Computed values

| Compound | Theory | Remark | Result |
|---|---|---|---|
| Pnma NiSi (011)/I4/mcm Ta2Ni (101) | r2SCAN+rVV10 | - | work of separation 4.99 J/m^2; d_min (film–substrate) 2.16 Å; contact potential 0.384 eV |
| P6/mmm MgB2 (10-11)/Ia-3 Gd2O3 (110) | r2SCAN+rVV10 | this method failed a lab check: work of separation | work of separation 1.32 J/m^2 |
| Ge/Si0.3125Ge0.6875 on Si0.3125Ge0.6875(110) | HSE06 with spin–orbit coupling | - | ΔE_c (Si0.3125Ge0.6875 relative to Ge) 7.84e-05 eV; ΔE_v (Ge relative to Si0.3125Ge0.6875) 0.328 eV; calculated energy gap of Ge 0.624 eV; calculated energy gap of Si0.3125Ge0.6875 0.952 eV |
| Pnnm RuP2(010) on P2/c Lu2WO6(100) | r2SCAN+rVV10 with HSE06 band edges | - | ΔE_v (RuP2 relative to Lu2WO6) 3.09 eV; ΔE_c (RuP2 relative to Lu2WO6) -0.606 eV |
| P2_1/m TaSe3 (001) on top of I-42m NiSi3P4 (100) | r2SCAN+rVV10 with HSE06 band edges | this method failed a lab check: a barrier's change between two metals on one substrate | Φ_Bn 0.555 eV; Φ_Bp 0.358 eV |
| ZnO/Mg0.25Cd0.125Zn0.625O interface, coherently strained to (10−10)-oriented GaN | HSE06 with spin–orbit coupling | this method failed a lab check: barrier for holes | ΔE_v (ZnO relative to Mg0.25Cd0.125Zn0.625O) 0.234 eV |
| Pnna GeAsSe (001)/Pna2_1 CdP2 (010) interface | r2SCAN+rVV10 with HSE06 band edges | - | ΔE_v (GeAsSe relative to CdP2) -1.79 eV; ΔE_c (GeAsSe relative to CdP2) -1.63 eV |
| P63/mmc WB2(0001) on I-42d AgAlSe2(103) | r2SCAN+rVV10 | this method failed a lab check: work of separation | work of separation 2.59 J/m^2 |
| Immm Nb3B4 (001)/R3m BaTiO3 (11-20) | r2SCAN+rVV10 | - | d_min (film–substrate) 1.93 Å; interface dipole 0.578 eV |
| P63/mmc Ti2GaC(0001) on P63/mmc WS2(0001) | r2SCAN+rVV10 | - | d_min (film–substrate) 2.46 Å; interface dipole 0.198 eV |
| Pd (111) bonded to M′-fergusonite-type YTaO4 (−111) | r2SCAN+rVV10 | - | separation between the metal and substrate slabs 1.99 Å |
| Pnma CaTiO3(100) on F-43m InAs(110) | r2SCAN+rVV10 | - | work of separation 0.420 J/m^2; d_min (film–substrate) 2.20 Å; interface dipole -0.736 eV |